Calculated properties

When a missing O atom in Ti2SnO6 [Fddd] is calculated with r2SCAN, against HSE06's band edges, the O vacancy's donor level below the conduction-band bottom is 1.35 eV and the defect's deepest level, from the nearer band edge is 1.35 eV.
We ran r2SCAN, against HSE06's band edges on O vacancy in ThTi2O6 [C2/m] and found that its O vacancy's donor level below the conduction-band bottom is 0.94 eV and its defect's deepest level, from the nearer band edge is 1.05 eV.
When a missing O atom in LaTa3O9 [Pnma] is calculated with r2SCAN, against HSE06's band edges, the O vacancy's donor level below the conduction-band bottom is 0.68 eV and the defect's deepest level, from the nearer band edge is 0.68 eV.
We ran r2SCAN, against HSE06's band edges on a missing O atom in BaAl2O(BO3)2 [R32] and found that its O vacancy's donor level below the conduction-band bottom is 3.86 eV and its defect's deepest level, from the nearer band edge is 2.52 eV.